[BEEF-vdW] trigonal NbZrCAs (P-3m1), (11-20) face, 8.4 Å film (remark: doubtful: the differences between the cells may be largely numerical noise or rounding): work function = 4.2 eV
[HSE06] rhombohedral GaZnAu4Sc2 (R-3m), (10-10) face, 4.0 Å film: work function = 3.9 eV
[LDA] MoTlOI4 (C2), sheet, 1 layer (remark: not the ground state): work function = 5.4 eV
[HSE06] tetragonal Sn4CoMn (I422), (100) face, 9.6 Å film (remark: doubtful): work function = 4.2 eV
[LDA] LiRuO3 (P21/m), (001) surface, 14.2 Å film: work function = 6.2 eV
[PBEsol] tetragonal IrSc2Mg (P4/mmm), (110) face, 4.4 Å film: work function = 3.5 eV
[HSE06] orthorhombic CuAg4 (Cmcm), (100) face, 4.0 Å film: work function = 4.4 eV
[r2SCAN] Au2PtLa8, thin (110)-oriented layer, about 10 Å thick (on the ordered crystal's own axes), with Lu for the outermost La: work function = 3.0 eV
[PBEsol] tetragonal VTiGe (I4/mmm), (001) face, 20.8 Å film: work function = 3.6 eV
[HSE06] orthorhombic NiHfGe (Pnma), (010) face, 9.6 Å film: work function = 4.4 eV
[r2SCAN] Heusler GaNi2V, (110) face, 6.1 Å film: work function = 4.6 eV
[HSE06] trigonal NbZrCGe (P-3m1), (11-20) face, 6.5 Å film: work function = 3.6 eV
[PBEsol] tetragonal MoW6 (I4/mmm), (001) face, 11.0 Å film: work function = 4.2 eV
[PBEsol] tetragonal Pd4P (I4_1/a), (001) face, 8.3 Å film: work function = 4.6 eV
[optB88-vdW] hexagonal AlLa6Sb2 (P-62m), (10-10) face, 7.3 Å film: work function = 2.9 eV
[HSE06] Au2YbSi2, thin (100)-oriented layer, about 11 Å thick, with Pt for the outermost Au: work function = 4.2 eV
[HSEsol] orthorhombic Ga2Pd8Ge (Immm), (010) face, 10.5 Å film: work function = 4.9 eV
[HSE06] cubic AgTeF6 (Fm-3m), (001) face, 8.6 Å film: work function = 6.8 eV
[rev-vdW-DF2] rhombohedral Hf3S2SeTe3 (R3), freestanding sheet, 4 layers (remark: doubtful): work function = 4.9 eV
[MS-PBEl] TiPdZnAl (F-43m), (110) surface, 8.7 Å film: work function = 4.4 eV
[TASK] monoclinic Zn3Ni2Hf2 (C2/m), (001) face, 11.6 Å film: work function = 3.9 eV
[r2SCAN+SOC] tetragonal InMgCa (P4/nmm), (100) face, 4.4 Å film: work function = 3.3 eV
[r2SCAN] ZrMoGe (Pnma), (100) surface, 14.0 Å film: work function = 3.0 eV
[LDA] ZrTe3, freestanding sheet (remark: doubtful): work function = 5.1 eV